DFT results

Crystal & System & Method & Remark & Result \\
\hline
bare RuAl(110) & C atom (bonded to H and 2 C, and to Ru of the surface; one of 4 alike) of intact adsorbed CpH, coverage 1.00 per nm² & r²SCAN ΔSCF on r²SCAN+rVV10 geometries & not checked against measurements & core-level C 1s binding-energy shift (relative to C bonded to H and 2 C in gaseous CpH, a mean over 4 such atoms, after adding the adsorbate-free surface's work function) -1.73 eV; initial-state part of the C 1s shift (relative to C bonded to H and 2 C in gaseous CpH, a mean over 4 such atoms, after adding the adsorbate-free surface's work function) 1.22 eV; final-state (screening) part of the C 1s shift (relative to C bonded to H and 2 C in gaseous CpH, a mean over 4 such atoms, after adding the adsorbate-free surface's work function) -2.95 eV \\
m-hafnium(IV) oxide & C-on-O substitution adjacent to a Nb-on-Hf substitution (C_{O}–Nb_{Hf}), charge -1, on the O site with 4 Hf at 2.14 to 2.25 Å, atom: C with 1 Nb at 1.92 Å and 3 Hf at 2.20 to 2.25 Å, part of the defect & HSE06 ΔSCF on r²SCAN geometries & such values missed their lab check & C 1s BE shift referenced to the C_i defect with charge +4 -11.45 eV \\
bare (11-20) face of 4H-SiC & C atom (in C2H5; bonded to 2 H and C, and to Si of the surface) of reacted ZnEt2 (split into C2H5Zn (on C and Si) and C2H5 (on Si)), adsorbed at a surface density of 0.93 × 10¹⁴ per cm² & HSE06 ΔSCF on r²SCAN+rVV10 geometries & not checked against measurements; other products may be lower & CLS of C 1s relative to C bonded to 2 H, C and Zn in diethylzinc vapour -0.43 eV \\
β-Si₃N₄ (0001) surface without adsorbates & C atom (bonded to H and 2 C, and to N of the surface) of intact adsorbed Ru(EtCp)2, adsorbed at a surface density of 0.67 × 10¹⁴ per cm² & PBEsol ΔSCF on r²SCAN+rVV10 geometries & not checked against measurements; the surface is metastable, as it has a lower form; partly dissociated, with a bond stretched by over 18% & core-level C 1s binding-energy shift (relative to C bonded to H, 2 C and Ru in gaseous Ru(EtCp)2, 1.43, 1.43 and 2.18 Å from its heavy neighbours) 1.32 eV \\
hydroxylated monoclinic ZrO2(-111), with 4.5 bridging OH per nm² & C atom (bonded to 3 H and N; the lower in binding energy of 2 such) of intact adsorbed 1,3-dimethylimidazol-2-ylidene, coverage 0.75 per nm² & HSE06 ΔSCF on r²SCAN+rVV10 geometries & not checked against measurements; a bond of the surface opens & core-level C 1s binding-energy shift (relative to C bonded to 3 H and N in gaseous IMe) -0.83 eV \\
clean a-Al₂O₃ slab & C atom (in C2H5; bonded to 3 H and C) of reacted ZnEt2 (split into C2H5Zn (on O) and C2H5 (on Al)), adsorbed at a surface density of 0.90 × 10¹⁴ per cm² & HSE06 ΔSCF on r²SCAN+rVV10 geometries & not checked against measurements; one small patch, and a learned potential made the glass; other products may be lower & C 1s CLS referenced to C bonded to 3 H and C in the free ZnEt2 molecule -0.25 eV \\
OH-terminated amorphous InGaZnO₄ (6.9 OH nm⁻²) & C atom (in a molecule with no bond to the surface; bonded to H, N and 2 C; one of 2 alike) of intact adsorbed SiH3(NiPr2), adsorbed at a surface density of 0.86 × 10¹⁴ per cm² & r²SCAN ΔSCF on r²SCAN+rVV10 geometries & not checked against measurements; one small patch, and a learned potential made the glass; the surface is metastable, as it has a lower form & core-level C 1s binding-energy shift (relative to C bonded to H, N and 2 C in gaseous SiH3(NiPr2)) -0.72 eV; initial-state part of the C 1s shift (relative to C bonded to H, N and 2 C in gaseous SiH3(NiPr2)) 0.32 eV; final-state (screening) part of the C 1s shift (relative to C bonded to H, N and 2 C in gaseous SiH3(NiPr2)) -1.04 eV \\
unpassivated Si(111) surface in the 2×2 adatom–rest-atom structure & C atom (bonded to 2 H, O and C) of intact adsorbed EtOH, adsorbed at a surface density of 0.65 × 10¹⁴ per cm² & HSE06 ΔSCF on r²SCAN+rVV10 geometries & not checked against measurements; the real surface's full reconstruction is left out; less sure, as electrons probably drifted into a level that the hole pulls down & C 1s core-level shift (CLS) vs. gas-phase EtOH C bonded to 2 H, O and C 0.22 eV \\
bare AlN(10-10) & C atom (in C9H24HfN3; bonded to 3 H and N; C-N 1.45 Å; one of 2 alike) of reacted Hf(NEtMe)4 (split into C9H24HfN3 (on Al and N) and C3H8N (on Al)), coverage 0.59 per nm² & HSE06 ΔSCF on r²SCAN+rVV10 geometries & not checked against measurements; other products may be lower & core-level C 1s binding-energy shift relative to C bonded to 3 H and N in gaseous Hf(NEtMe)4, a mean over 4 such atoms 0.12 eV \\
Pt(111) (clean surface) & C atom (in CO; bonded to O, and to Pt of the surface) of reacted Mo(CO)6 (split into C5MoO5 (on Pt) and CO (on Pt)), adsorbed at a surface density of 0.94 × 10¹⁴ per cm² & RPBE ΔSCF on r²SCAN+rVV10 geometries & not checked against measurements; other products may be lower & C 1s core-level shift (work function of the adsorbate-free surface added) with respect to C bound to O and Mo in gaseous molybdenum hexacarbonyl -1.09 eV \\
α-cristobalite SiO₂(101) with 4.9 Q³ silanols/nm² & C atom (in C3H9O4Si; bonded to 3 H and O) of the adsorbed product of the step O-SiHMe(OEt)* + O3 → O-SiH(OEt)(OOOMe)* (earlier: SiHMe(OEt)2 binds at O-H and loses OEt as EtOH), adsorbed at a surface density of 0.61 × 10¹⁴ per cm² & PBEsol ΔSCF on r²SCAN+rVV10 geometries & not checked against measurements; the product may have lower forms & core-level C 1s binding-energy shift (relative to C bonded to 3 H and Si in gaseous SiHMe(OEt)2) 1.73 eV \\
GaN(0001) with 0.75 ML OH and 0.25 ML H₂O together capping every top Ga atom & C atom (in C6H8N, which has no bond to the surface; bonded to H and 2 C; one of 5 alike) of reacted aniline (turned into C6H8N (with H from the slab, with no bond to the surface)), adsorbed at a surface density of 0.95 × 10¹⁴ per cm² & HSE06 ΔSCF on r²SCAN+rVV10 geometries & not checked against measurements; the slab has an unscreened polarization field; the surface is metastable, as it has a lower form; other products may be lower & C 1s XPS binding-energy shift w.r.t. C bonded to H and 2 C in gas-phase benzenamine, averaged over 5 such atoms 0.39 eV \\
0.25 ML O(hcp)/Ru(0001)-(2×2) & C atom (in C6H8Ru; bonded to H, 2 C and Ru; one of 4 alike) of reacted (benzene)(1,3-cyclohexadiene)ruthenium (split into C6H8Ru (on O and Ru) and C6H6 (with no bond to the surface)), adsorbed at a surface density of 0.99 × 10¹⁴ per cm² & r²SCAN ΔSCF on r²SCAN+rVV10 geometries & not checked against measurements; other products may be lower & core-level C 1s binding-energy shift (relative to C bonded to H, 2 C and Ru in gaseous Ru(C6H6)(chd), a mean over 4 such atoms, after adding the adsorbate-free surface's work function) -0.22 eV; initial-state part of the C 1s shift (relative to C bonded to H, 2 C and Ru in gaseous Ru(C6H6)(chd), a mean over 4 such atoms, after adding the adsorbate-free surface's work function) 1.94 eV; final-state (screening) part of the C 1s shift (relative to C bonded to H, 2 C and Ru in gaseous Ru(C6H6)(chd), a mean over 4 such atoms, after adding the adsorbate-free surface's work function) -2.16 eV \\
anatase TiO₂(001) hydroxylated to 4.7 terminal OH groups/nm² & C atom (in C2H5O; bonded to 3 H and C) of the adsorbed product of the step OH* + EtOH → OEt* + H2O, adsorbed at a surface density of 0.78 × 10¹⁴ per cm² & r²SCAN ΔSCF on r²SCAN+rVV10 geometries & not checked against measurements; the real surface's full reconstruction is left out; the product may have lower forms & core-level shift of C 1s with respect to the C bonded to 3 H and C in gaseous ethanol -0.67 eV; initial-state part of the C 1s shift (relative to C bonded to 3 H and C in gaseous EtOH) 0.67 eV; final-state (screening) part of the C 1s shift (relative to C bonded to 3 H and C in gaseous EtOH) -1.34 eV \\
Cu(100) (clean surface) & C atom (in C2H6Al; bonded to 3 H and Al, and to Cu of the surface) of the adsorbed product of the step AlMe3 → AlMe2* + Me*, adsorbed at a surface density of 0.99 × 10¹⁴ per cm² & r²SCAN ΔSCF on r²SCAN+rVV10 geometries & not checked against measurements; the product may have lower forms & vacuum-referenced C 1s BE shift (adsorbate-free substrate's work function added) from the vapor-phase AlMe3 value for C with bonds to 3 H and Al -1.52 eV; initial-state part of the C 1s shift (relative to C bonded to 3 H and Al in gaseous AlMe3, after adding the adsorbate-free surface's work function) 1.29 eV; final-state (screening) part of the C 1s shift (relative to C bonded to 3 H and Al in gaseous AlMe3, after adding the adsorbate-free surface's work function) -2.81 eV \\
fluorinated wurtzite ZnO(10-10) (F coverage 11.9 nm⁻²) & C atom (bonded to H, N and C; one of 2 alike) of intact adsorbed pyridine, adsorbed at a surface density of 0.75 × 10¹⁴ per cm² & r²SCAN ΔSCF on r²SCAN+rVV10 geometries & not checked against measurements; the surface is metastable, as it has a lower form; a bond of the surface opens & C 1s XPS binding-energy shift relative to C bonded to H, N and C in gaseous C5H5N 1.14 eV; initial-state part of the C 1s shift (relative to C bonded to H, N and C in gaseous pyridine) 2.23 eV; final-state (screening) part of the C 1s shift (relative to C bonded to H, N and C in gaseous pyridine) -1.09 eV \\
TiN(100) (clean surface) & C atom (in CH3In; bonded to 3 H and In) of the adsorbed product of the step InMe2* → InMe* + Me* (earlier: InMe3 dissociates at its bond to Me), adsorbed at a surface density of 0.86 × 10¹⁴ per cm² & r²SCAN ΔSCF on r²SCAN+rVV10 geometries & not checked against measurements; the program warned about the relaxation's electronic state; the product may have lower forms & EB(C 1s) + Φ(adsorbate-free surface) − EB(C 1s, C bonded to 3 H and In in gas-phase InMe3) -2.68 eV; initial-state part of the C 1s shift (relative to C bonded to 3 H and In in gaseous InMe3, after adding the adsorbate-free surface's work function) -0.39 eV; final-state (screening) part of the C 1s shift (relative to C bonded to 3 H and In in gaseous InMe3, after adding the adsorbate-free surface's work function) -2.29 eV \\
bare Ge(100) in the p(2×2) buckled-dimer reconstruction & C atom (in CH2; bonded to 2 H, and to 2 Ge of the surface) of reacted CH2 (inserted into a surface Ge-Ge bond), adsorbed at a surface density of 0.78 × 10¹⁴ per cm² & PBEsol ΔSCF on r²SCAN+rVV10 geometries & not checked against measurements; other products may be lower & C 1s binding energy shift relative to C bonded to 4 H in gas-phase CH₄ -2.44 eV \\